Within r²SCAN+rVV10, without spin-orbit coupling, over all directions, Ga2S3 (P21) is found to have an average electron effective mass of 0.39 m₀.